Computed values

Pb3SiTe4 (110) surface [Pm-3m, No. 221] by r2SCAN+rVV10 (remark: perhaps lowered by a distortion) => surface energy σ 0.33 J m-2
GaTa5B2 (114) surface [I4/mcm, No. 140] by r2SCAN meta-GGA => surface energy σ 2.99 J m-2
Pt4Mg2Si3 (101) surface [Cmce, No. 64] by r2SCAN meta-GGA => surface energy σ 1.21 J m-2
W2Zr (210) surface [Fd-3m, No. 227] by r2SCAN meta-GGA => surface energy σ 3.28 J m-2
orthorhombic NiYO3 (001) surface by r2SCAN meta-GGA => surface energy σ 1.56 J m-2
ZnPdGd (112) surface [Pnma, No. 62] by r2SCAN meta-GGA => surface energy σ 1.23 J m-2
Na2H2P2O7·6H2O (110) surface [C2/c, No. 15] by r2SCAN+rVV10 => surface energy σ 0.43 J m-2
Rh4NbMg3 (011) surface [Pmmm, No. 47] by r2SCAN meta-GGA => surface energy σ 1.90 J m-2
ZnAsP [I212121], (112) surface by r2SCAN meta-GGA => surface energy σ 0.59 J m-2
ScCrTeO6 [P321], (10-11) surface by r2SCAN meta-GGA (remark: may be polar) => surface energy σ 1.30 J m-2
Ag2I3Br [P-1], (110) surface by r2SCAN+rVV10 => surface energy σ 0.22 J m-2
Ti3Pd2 [I4/mmm], (103) surface by r2SCAN meta-GGA => surface energy σ 2.04 J m-2
Ca5P3H (0001) surface [P63/mcm, No. 193] by r2SCAN+rVV10 (remark: may be polar) => surface energy σ 1.06 J m-2
Hf3Pb4TeO13 (20-25) surface [R3m, No. 160] by r2SCAN meta-GGA => surface energy σ 1.03 J m-2
C7H2N2S2F3 [P-1], (021) surface by r2SCAN+rVV10 => surface energy σ 0.14 J m-2
SnTaTi2 (111) surface [Fm-3m, No. 225] by r2SCAN meta-GGA => surface energy σ 1.99 J m-2
NaN3 (11-20) surface [R-3m, No. 166] by r2SCAN meta-GGA => surface energy σ 0.25 J m-2
Fe4Mn (117) surface [Fmmm, No. 69] by r2SCAN meta-GGA => surface energy σ 2.32 J m-2
cubic Sr2Si (111) surface [Fm-3m, No. 225] by r2SCAN meta-GGA => surface energy σ 0.45 J m-2
211 MAX phase AlV2C (20-21) surface by r2SCAN meta-GGA => surface energy σ 2.44 J m-2
ordered CoGa0.5Al0.5 (102) surface [P4/mmm, No. 123] by r2SCAN meta-GGA => surface energy σ 2.00 J m-2
AlPtTi (10-12) surface [P63/mmc, No. 194] by r2SCAN meta-GGA => surface energy σ 1.75 J m-2
uzonite (As4S5), (012) surface by r2SCAN+rVV10 => surface energy σ 0.19 J m-2
inverse Heusler GaCoFe2 (331) surface by r2SCAN meta-GGA => surface energy σ 2.12 J m-2